| compound | symmetry | functional | cell volume per atom [Å³ per atom] |
|---|---|---|---|
| Sm6O6TeS2 | P-31m | GGA-PBEsol | 17.9 |